First-principles data

Q: What does HISS give for an O vacancy near the interface of amorphous La2O3 on amorphous SiO2 (0.5 Å into the amorphous La2O3 from interface 1, at a site bonded to 2 La + 1 Si) (remark: one site in one model; shallow levels aren't counted; a nearby site is lower; a lower state of another sort isn't counted; a lower structure may be missing)?
A: The q(E_F = E_VBM), a-La2O3 is 2 e and the most stable charge state when E_F lies at the CBM of a-La2O3 is 0.00 e.